Computed values

the reaction HCN* → CH* + N* on Al/Sc-terminated Al3Sc(111) precovered with 12.1 N per nm², 1.16 nm² cell | optB88-vdW//rev-vdW-DF2 (remark: not checked against measurements; the surface itself rearranges; the layer rearranges into a higher form than its reference, and a lower one may exist; the layer rearranges into a lower form than its reference; the layer has a lower arrangement that the search missed; may include a further rebuilding of the surface) | surface reaction energy ΔE, each adsorbate in its own cell -1.85 eV